DFT results

Compound	Space group	Case	Theory	Remark	Transverse strain (perpendicular to the load and to [010], at 25% tensile strain) [%]	Transverse strain (perpendicular to the load and to [010], at 27.5% tensile strain) [%]	Transverse strain (perpendicular to the load and to [010], at 30% tensile strain) [%]	Transverse strain (perpendicular to the load and to [010], at 32.5% tensile strain) [%]	Transverse strain (perpendicular to the load and to [010], at 35% tensile strain) [%]	Transverse strain (perpendicular to the load and to [010], at 37.5% tensile strain) [%]
Cu	No. 225	under a constant hydrostatic pressure of 8 GPa, in tension along [100], other stresses relaxed, stress and strain counted from the hydrostatic state	r2SCAN meta-GGA	past the first instability in r2SCAN	-5.8	-6.1	-6.3	-6.5	-6.7	-6.8